La3In2Ga2 (space group C2/m), (010) surface, 4.1 Å film by optB88-vdW => work function 2.77 eV
NbWCl$_8$ (niobium tungsten chloride) (space group C2) by PET-MAD-S 1.6 (machine-learned potential) (remark: doubtful: it includes the strain energy of another functional's geometry) => formation energy -1.29 eV per atom
intermetallic PdIn, film, in (001) orientation,, about 10 Å thick, with Cd for the outermost In by HSE06 => work function 4.39 eV
ZrNbMo$_2$Cr$_4$C$_4$ (space group I4mm) by HSE06 => volume 11.3 Å³ per atom